1. hexagonal RbTlS2 in P-6m2, hexagonal: PBEsol+D3(BJ) mh* (harmonic average over directions) 1.137 m_0
2. rhombohedral Sc2In2Y3N7 in R3m, rhombohedral: optPBE-vdW mh* (harmonic average over directions) 0.610 m_0
3. BaLaCuS2Se in Cmcm: r²SCAN mh* (harmonic average over directions) 0.793 m_0
4. K2AuAgS2 in C2/m: WC (remark: doubtful) mh* (harmonic average over directions) 0.407 m_0
5. tetragonal Cs2NaTaSe4 in I-42m, tetragonal: optB88-vdW mh* (harmonic average over directions) 1.246 m_0
6. monoclinic Zn8SnGe3O16 in Cm, monoclinic: r²SCAN (remark: doubtful) mh* (harmonic average over directions) 1.234 m_0
7. CaMgTl2I6 in Pm: rVV10 mh* (harmonic average over directions) 0.636 m_0, polycrystalline shear modulus in the Voigt-Reuss-Hill approximation 6.40 GPa, isotropic Young's modulus in the Voigt–Reuss–Hill (VRH) scheme 17.20 GPa, highest Gamma-point phonon wavenumber of the calculated cell 204.7 1/cm, formation energy referenced to the P21/m phases of CaTlI3 and MgTlI3 4.676 meV atom⁻¹, Poisson's ratio from the Hill-averaged bulk and shear moduli 0.344
8. cubic perovskite CsHgF3, -3.6% (111) biaxial strain, out-of-plane dimension fixed: r²SCAN (remark: doubtful) mh* (harmonic average over directions) 0.817 m_0
9. cubic RbLiSeO4 in F-43m, cubic: MN15-L (remark: doubtful) mh* (harmonic average over directions) 2.662 m_0
10. cubic LiZrIrSn in F-43m, cubic: GGA-PBEsol mh* (harmonic average over directions) 0.663 m_0, polycrystalline shear modulus in the Voigt-Reuss-Hill approximation 79.03 GPa, isotropic Young's modulus in the Voigt–Reuss–Hill (VRH) scheme 202.1 GPa, elastic stiffness constant C11 220.7 GPa, elastic stiffness constant C12 118.0 GPa
11. B2NP in Pmc21: GFN1-xTB (tight binding) mh* (harmonic average over directions) 0.489 m_0, polycrystalline shear modulus in the Voigt-Reuss-Hill approximation 197.8 GPa, isotropic Young's modulus in the Voigt–Reuss–Hill (VRH) scheme 464.8 GPa, Poisson's ratio from the Hill-averaged bulk and shear moduli 0.175, theoretical Vickers hardness (Hv, empirical model) 29.87 GPa
12. CdHfN2 in P3m1: DFT-LDA mh* (harmonic average over directions) 0.379 m_0